formula & system & functional & Bader charge of the reacting F atom in the activated complex [e] & Bader charge of the reacting Al atom in the activated complex [e] & Bader charge of the reacting Cl atom in the activated complex [e] \\
\hline
β-ZrF$_4$(100) with one added ZrF$_4$ unit & ligand transfer F* + AlCl3 → Cl* + AlFCl2, which hands Cl to the added Zr atom (originally bonded to 6 F), periodic surface cell, 1.54 nm² in area & r2SCAN+rVV10 & -0.83 & 2.55 & -0.71 \\